DFT results

[r2SCANh] Sr15PdGe16O48 [Imm2]: calculated electronic band gap = 1.83 eV
[r2SCAN+rVV10] LiBiBr4 [C2/m, monoclinic]: calculated density = 4.96 g cm⁻³, energy relative to the most stable decomposition products = 17 meV per atom, cohesive energy = 2.79 eV/atom
[DFT-r2SCAN] Ba3MgNb2O9 [P-3m1], neutral O vacancy, O-rich: energy of formation = 6.52 eV
[DFT-r2SCAN] TaNiP(012) [Pnma, orthorhombic], NM calculation: surface energy per unit area = 1.99 J/m2